formula; space group; theory; result
TaZn2LaBa2O8; P4/mmm; r²SCAN; incompressibility 148 GPa
B2 AlY; -; r²SCAN; "Y 4d PDOS at E_F (states/eV/Y atom) 0.42; Al 3p PDOS at E_F (states/eV/Al atom) 0.12"
Ni3Rh2Se8; C2/m; r²SCAN; mean atomic volume 18.5 Å3/atom
Ti4ZnInN2; P-6m2; r²SCAN; "dip position in the reflection spectrum 630 nm; reflectance at the dip 49 %"
Sn4Ir7B3; P6_3/m; r²SCAN; "interband part of Im ε(ω) at a photon energy of 3 eV 13; interband part of Im ε(ω) at a photon energy of 5 eV 13"
Pd14TiHf; P4/mmm; r²SCAN; "real part of the dielectric function at 633 nm -5.4; dielectric loss factor ε″ at 633 nm wavelength 27"
Bi3Li2KS6; C2/m; r²SCAN; VB1–VB2 splitting 0.27 eV
SrZrP2O8; P-3m1; r²SCAN; "effective mass of holes in the a–b plane 9.7 m_0; effective hole mass along the crystallographic c axis 5.2 m_0"
ZrCu2Bi2O4S2; I4/mmm; r²SCAN; "energy above the convex hull 40 meV atom⁻¹; cohesive energy per atom 4.75 eV/atom; ρ_calc 7.94 g cm⁻³; formation enthalpy with spin-orbit coupling -1.455 eV/atom"
K5RbCl6; C2/m; r2SCAN+rVV10; effective mass of electrons 0.45 m_0
Ni3IrSi2; Pmc21; r²SCAN; mean imaginary part of the interband dielectric function from 800 to 2500 nm 33
Pt2Sb; Cmc21; r²SCAN; "plasma energy ħω_p 4.79 eV; √⟨v_F²⟩ 6.05 ×10⁵ m/s; ρλ 14.1 ×10⁻¹⁶ Ω m²; minimum plasma frequency 3.89 eV; ħω_p (max) 5.39 eV; ρ × λ (best axis) 10.8 ×10⁻¹⁶ Ω m²"
Mn2CrGeS6; R3; r²SCAN; mean atomic volume 18.0 Å3/atom
AuK3O3; P2_1/c; r²SCAN; "energy above the convex hull 0.0 meV atom⁻¹; cohesive energy per atom 3.23 eV/atom; ρ_calc 4.68 g cm⁻³; formation enthalpy with spin-orbit coupling -1.175 eV/atom"
BiSbAs; Cm; r2SCAN+rVV10; "real part of the dielectric function at 633 nm 0.02; dielectric loss factor ε″ at 633 nm wavelength 41"
Sc6PN2S3; C2/m; r²SCAN; resistivity–mean free path product along the worst axis 34.7 ×10⁻¹⁶ Ω m²